Calculated properties

* a single Cr adatom on monolayer MoSe2: r²SCAN+rVV10 shortest adatom–Se bond length at the global-minimum site 2.57 Å, adatom z coordinate at its ground-state site, with the clean surface's topmost atom at z = 0 1.71 Å, Bader charge at the lowest-energy site 0.59 e, size of the adatom's Hirshfeld spin moment at its lowest-energy binding site 4.79 μ_B